crystal  space group  case  measured  method  remark  result
rhombohedral ordered Cd$_{0.375}$Zn$_{0.625}$Te  R3m  at 4.5 GPa  -  r²SCAN  -  lattice parameter a 4.304 Å; c 85.41 Å; ρ 6.126 g/cc; average nearest-neighbor distance 2.621 Å; shortest Te–X distance (X in the first shell) 2.576 Å; largest Te–ligand distance in the first coordination shell 2.742 Å
MgTaRu2  Fm-3m  -  -  MACE-MPA-0 (machine-learned potential)  -  bulk elastic modulus 215 GPa
IrRh2Co2Pt3  Fmmm  -  -  r²SCAN  -  mean density of states in a window of roughly ±0.2 eV centred on E$_F$ 0.873 states/eV per atom; spin polarization around the Fermi energy -21.45 %; max. atomic spin moment m$_s$ 2.184 μB
BAl2N2As  P3m1  -  -  PET-OMAD-S (machine-learned potential)  -  bulk elastic modulus 161 GPa
rhombohedral Au$_8$F$_6$S  R$\bar{3}$  -  -  PET-MAD-S 1.6+D3(BJ) (machine-learned potential)  without LO-TO splitting  top zone-centre optical mode 382 1/cm
monoclinic AgAlCdTe$_3$  Cm  -  -  evGW@r2SCAN  -  calculated minimum direct energy gap 1.628 eV
orthorhombic Pb$_3$O$_4$ (lead tetroxide)  Pbam  -  Pb3O4 (red lead, P42/mbc): band gap 2.14 eV  B3PW91  -  calculated E$_{gap}$ 2.25 eV
tetragonal ordered Mg$_{0.5}$Cd$_{0.5}$Te  P$\bar{4}$m2  -  -  r²SCAN  -  Debye temperature derived from elastic moduli 176.3 K